formula & symmetry & case & theory & remark & result \\
\hline
RbKCdO2 & I4mm & - & HSE06 & - & a-axis length 4.047 Å; unit-cell edge length c 14.39 Å; D$_{calc}$ 3.788 g/cc; mean NN distance 2.282 Å; average distance from Rb to its 5 nearest neighbors 2.876 Å \\
ordered RhAl$_{0.5}$Ga$_{0.5}$ & R-3m & SL with (m, n) = (4, 4) & PBEsol & - & volume 13.3 Å3/atom \\
Ta$_6$FeRu intermetallic & Amm2 & SL with (m, n) = (1, 1) & WC & - & computed E$_{gap}$ 0.00 eV \\
ordered Si$_{0.5}$Ge$_{0.5}$S$_2$ & P-3m1 & SL with (m, n) = (1, 1) & TM & - & average electron effective mass 0.41 m_e \\
ordered Mg$_{0.75}$Zn$_{0.25}$Se & P-43m & - & PBEsol+D3 & - & bulk elastic modulus 56 GPa \\
HfZrNi2Au2Al2 & P3m1 & 3 + 3 superlattice & r2SCAN-L & doubtful: it includes the strain energy of another functional's geometry & formation energy from the elements -0.56 eV per atom \\
CrHfCN & Pmma & SL with (m, n) = (2, 2) & HSE06 & - & DOS within ~0.4 eV of E$_F$ 0.141 states/eV per atom; spin polarization around the Fermi energy 25.37 %; maximum local spin moment 2.511 μB \\
ordered InSe$_{0.5}$S$_{0.5}$ & P4/nmm & SL with (m, n) = (2, 2) & HSE12s & - & computed E$_{gap}$ 0.00 eV \\
CsNaZn2AsP & Pm & 2 + 2 superlattice & r²SCAN & - & m$_h$* (harmonic average over directions) 0.444 m_e \\
Sr$_2$AlInBi$_4$ intermetallic & Pmma & SL with (m, n) = (2, 2) & mTASK & - & computed E$_{gap}$ 0.00 eV \\
FeCo4Pd3 & I4/mmm & - & LDA & doubtful: it includes the strain energy of another functional's geometry & formation energy from the elements 0.11 eV per atom \\
HfZrGa2Sn4 & Cmme & 2 + 2 superlattice & r²SCAN & - & DOS within ~0.4 eV of E$_F$ 0.567 states/eV per atom \\